Within LAK on r²SCAN geometries, an O atom (bonded to 2 In and 1 Zn; 3.75 Å from the defect) at an O vacancy holding one H (charge +1; as H on metal; the missing O was bonded to 1 Ga and 3 Zn; nearest metals Ga at 1.7 Å, Zn at 2.0 Å, Zn at 2.3 Å, Zn at 2.6 Å and Ga at 3.8 Å) in reduced-density amorphous InGaZnO4 (ρ = 4.75 g cm⁻³) (remark: such values missed their lab check; a learned potential made the glass) is found to have a ¹⁷O QCC (C_Q) of 4.49 MHz.